Calculated properties

- a-GaZnO (Ga:Zn = 1:5), Ga atom (bonded to 4 O; 3.43 Å from the defect) (the lower in coupling of 2 such) at interstitial H (charge -1; as a hydroxyl; nearest metals Ga at 2.3 Å, Zn at 2.6 Å, Zn at 2.7 Å, Ga at 2.7 Å and Ga at 3.4 Å): LAK on r2SCAN geometries (remark: such values missed their lab check; a learned potential made the glass; metals trap two of the electrons, and in HSE06 such forms are almost never as stable as charge +1; the sign means little, as η is near 1) C_Q(⁷¹Ga) 11.2 MHz
- AlP (space group F-43m), fully relaxed (111)[1-10] shear deformation: r2SCAN meta-GGA true shear stress at a shear strain of 1.4% 0.59 GPa, true shear stress at a shear strain of 3.5% 1.46 GPa, true shear stress at a shear strain of 7% 2.86 GPa, true shear stress at a shear strain of 10.5% 4.16 GPa, true shear stress at a shear strain of 14% 5.31 GPa, true shear stress at a shear strain of 17.5% 6.31 GPa